Simulation summary

PBE+D3(BJ) predicts that bismuth substituting for selenium (site 3 of 3) in ordered NbSe₁.₅Te₀.₅ in P3m1 (16.7% Bi) (remark: doubtful: the average over energy may be far from the value at the Fermi level itself, and can even change the other way) has an electronic density of states near the Fermi level (within about 0.4 eV) of 0.729 states/eV per atom. vdW-DF-C09 predicts that iodine substituting for selenium (site 1 of 5) in ordered HfMoSe₂.₅Te₁.₅ in P3m1 (6.67% I) has an electronic density of states near the Fermi level (within about 0.4 eV) of 0.491 states/eV per atom.